Computed values

- Cd2V4O9F2 (Cm): PBE+U net spin moment 0.23 Bohr magnetons per atom
- CoZnSe2 (Cm): DFT (LDA) net spin moment 0.00 Bohr magnetons per atom
- ScFeGe (P-62m): DFT (PBE) (remark: doubtful) net spin moment 0.61 Bohr magnetons per atom
- MnCoP (Pnma): optB86b-vdW net spin moment 0.90 Bohr magnetons per atom [lab value: saturation moment per atom = 1 μB (approximate)]